chalcopyrite BeGeAs2(116) slab by r2SCAN+rVV10 -> specific surface energy 1.15 J/m²
Fe2TiGa(210) slab (space group Fm-3m, No. 225) by r2SCAN (remark: perhaps lowered by a distortion) -> specific surface energy 1.86 J/m²
Ba2TaO4(001) slab (space group I4/mmm, No. 139) by r2SCAN -> specific surface energy 0.39 J/m²
Mg2Sn2Sb3N(100) slab (space group C2, No. 5) by r2SCAN -> specific surface energy 0.49 J/m²
BaPbF4 (space group P4/mmm), (102) surface by r2SCAN -> specific surface energy 0.35 J/m²
monoclinic Ga2O3(100) slab by r2SCAN -> specific surface energy 0.68 J/m²
RaGeS3(001) slab (space group P21/c, No. 14) by r2SCAN+rVV10 (remark: perhaps lowered by a distortion) -> specific surface energy 0.50 J/m²
LiCu4(101) slab (space group I4/m, No. 87) by r2SCAN -> specific surface energy 1.41 J/m²
BaMg5Zn2 (space group Immm), (001) surface by r2SCAN -> specific surface energy 0.77 J/m²
HfCuGeAs(113) slab (space group P4/nmm, No. 129) by r2SCAN -> specific surface energy 1.36 J/m²
Fe8Co2Ga(110) slab (space group C2/m, No. 12) by r2SCAN -> specific surface energy 2.49 J/m²
SrPt2Al2(102) slab (space group I4/mmm, No. 139) by r2SCAN -> specific surface energy 1.17 J/m²
MoPt2-type VPt2(013) slab by r2SCAN -> specific surface energy 2.07 J/m²
TiMo5 (space group C2/m), (100) surface by r2SCAN -> specific surface energy 3.10 J/m²
L12 Cu3Al(100) slab by r2SCAN -> specific surface energy 1.77 J/m²
Hf4GaC2(0001) slab (space group P63/mmc, No. 194) by r2SCAN -> specific surface energy 1.91 J/m²
La3Sb5O12(110) slab (space group I-43m, No. 217) by r2SCAN (remark: perhaps lowered by a distortion) -> specific surface energy 0.85 J/m²
SiO2 (space group I-42d), (100) surface by r2SCAN -> specific surface energy 1.33 J/m² [measured: SiO2 (phase not stated): mean surface energy 0.287 J/m² (surface free energy in vacuo)]
ZrCuGe2 (space group P4/nmm), (113) surface by r2SCAN -> specific surface energy 1.52 J/m²
BaUSi2O8(010) slab (space group Cmcm, No. 63) by r2SCAN -> specific surface energy 0.36 J/m²
HfCuGe2(110) slab (space group P4/nmm, No. 129) by r2SCAN -> specific surface energy 1.65 J/m²
Cu5Au (space group Cmmm), (010) surface by r2SCAN -> specific surface energy 1.46 J/m²
bcc Cu(211) slab by r2SCAN -> specific surface energy 1.70 J/m² [measured: Cu (Fm-3m): mean surface energy 1.67 J/m² (solid-vapour, used for boundary data at 1065 C)]
Fe5SiB2(114) slab (space group I4/mcm, No. 140) by r2SCAN -> specific surface energy 2.48 J/m²
Zr2Nb2C3(31-1) slab (space group C2/m, No. 12) by r2SCAN -> specific surface energy 2.03 J/m²
CaNi4O8(0001) slab (space group R-3m, No. 166) by r2SCAN+U -> specific surface energy 0.95 J/m²
AgCdAlTe3(110) slab (space group I-42d, No. 122) by r2SCAN -> specific surface energy 0.30 J/m²
Zn2Sn2As3N(110) slab (space group C2, No. 5) by r2SCAN -> specific surface energy 0.71 J/m²
ZrCuGeSi (space group P4/nmm), (113) surface by r2SCAN -> specific surface energy 1.60 J/m²
C14 VBe2 (space group P63/mmc), (21-30) surface by r2SCAN -> specific surface energy 3.07 J/m²
Hf5BN4(100) slab (space group I4/m, No. 87) by r2SCAN -> specific surface energy 2.18 J/m²
pyrochlore La2Hf2O7 (space group Fd-3m), (211) surface by r2SCAN -> specific surface energy 1.85 J/m²